DFT results

* LiNbOsSi (F-43m, No. 216): SCAN mean atomic volume 13.6 Å³ per atom